Calculated properties

| Crystal | Space group | Method | mh* (harmonic average over directions) [m₀] |
|---|---|---|---|
| MgHfIrGa | F-43m, #216 | TM | 0.561 |